{"formula": "Ni₆TiSi₃Ge", "sg": "Amm2", "xc": "LAK", "near-Fermi-level density of states (DOS, window half-width ≈ 0.4 eV) [states/eV per atom]": 0.517}
{"formula": "PdCu₂Se₄ (palladium copper selenide)", "sg": "Imma", "case": "neutral Cu on the Se site (Cu_Se) (next to 2 Cu and 2 Pd), simulation box of 28 atoms", "xc": "HSEsol", "near-Fermi-level density of states (DOS, window half-width ≈ 0.4 eV) [states/eV per atom]": 0.439}